r²SCAN+rVV10 predicts that the planar-constrained layered hexagonal phase of AlN with scandium occupying entire c-axis columns at a cation fraction of 41.7% (variable-cell relaxation to zero stress, Al₂₈Sc₂₀N₄₈ supercell) has a V per cation of 22.43 Å³ and a ratio of the c to the a lattice parameter of 1.261.

DFT (r2SCAN) gives the Σ73 (1 1 12)[1-10] symmetric tilt grain boundary in bcc W a min. W-W interatomic distance, d_min of 2.60 Å.

RPBE + harmonic transition-state theory on rescaled r²SCAN geometries and vibrations gives interstitial O (Oᵢ) diffusion in titanium monosilicide (No. 62) (parallel to [010], where diffusion is fastest, H₂O and H₂ partial pressures of 1 bar each, dilute-solution approximation, ignoring compound formation) (remark: not checked against measurements) a base-10 logarithm of the permeability in atoms per meter per second at 100 °C of -6.7, a base-10 logarithm of the permeability in atoms per meter per second at 400 °C of 5.2 and a base-10 logarithm of the permeability in atoms per meter per second at 800 °C of 10.9.

DFT (LDA) gives polar orthorhombic (Pca21) HfO2 with Ce on 6.25% of the cation sites ((001) film at -1% biaxial strain, one quasi-random Hf30Ce2O64 cell, uniform polarization reversal with the polar and spacer layers swapping roles) (remark: the same calculation in r2SCAN+rVV10 missed its lab check; real films switch at far lower fields) an Ec (intrinsic, max. path slope, forward) of 16.1 MV/cm and an intrinsic coercive field from the maximum slope of the switching path, backward of 16.1 MV/cm.